Calculated properties

compound  symmetry  system  method  remark  ε_s  experimental value
NaBaSF  #129  ε_[001] = +2.4%, uniaxial  GGA-PBEsol  -  12.1  -
BiPO4  #63  -  GGA-PBEsol  doubtful: two programs disagree under PBEsol  41.2  -
BiSO3F  #11  -  r²SCAN  -  17.1  -
LiCu3TiTe4  #215  (111) biaxial strain, ε = +4.5%  r²SCAN  -  10.0  -
Mg3CdO4  Cmmm  -  SG4  -  14.2  -
LaLuCu2O2Se2  #99  (100) biaxial strain, ε = -2%  r²SCAN  -  19.2  -
KGaSnS4  #82  -  r2SCAN+D3(BJ)  -  7.4  -
BeCd4Te5  #82  at p = 2 GPa  r2SCAN+D3(BJ)  -  9.9  -
LiMgBO3  #2  -  GGA-PBEsol  -  6.4  -
PbMgCd2TeSSe2  #1  -  GGA-PBEsol  -  12.7  -
InBiSb2O6  Pc  -  r²SCAN  -  15.3  -
rhombohedral LaAlO3  R-3c  -  GGA-PBEsol  -  27.0  static permittivity 24.1 (single crystal, K11 and K33 about equal, at 145 GHz)